{"formula": "(Mg, W) co-doped SrTiO₃ perovskite (1 Mg and 1 W on Ti sites per 4 f.u.)", "case": "lowest arrangement found, stress-free, space group P-1, pseudocubic axes a ≤ b ≤ c, single domain at 0 K and fixed strain", "xc": "LDA", "remark": "the same calculation in r2SCAN+rVV10 missed its lab check; functionals disagree over twofold along one direction; omits the quantum motion that keeps real SrTiO3 non-polar", "lowest principal static dielectric constant": 76.8, "principal static dielectric constant ε2 (ε1 ≤ ε2 ≤ ε3)": 107, "largest principal static dielectric constant": 110}
{"formula": "Al-doped rutile TiO₂ with 2 Al replacing Ti and 1 O vacancy per 16 formula units", "case": "lowest arrangement found, (101) film clamped to the lattice of RuO2, space group P1, the ideal rutile cell's axes, single domain at 0 K and fixed strain", "xc": "r2SCAN+rVV10 with PBEsol's Born charges and ε∞", "remark": "this method missed its lab check; the rutile cell can't hold a distortion that may lower it; for one orientation of the dopants; the cell is polar, so this may be a frozen ferroelectric's response; undoped rutile TiO2 comes out much too soft", "out-of-plane dielectric constant between fields of ±1 MV/cm": 174, "induced OOP polarization at 1 MV/cm (dielectrically stiffer sense) [μC cm⁻²]": 14.58, "volumetric energy storage density (ESD) at 1 MV/cm across the film thickness in the stiffer bias polarity [J/cm³]": 5.88}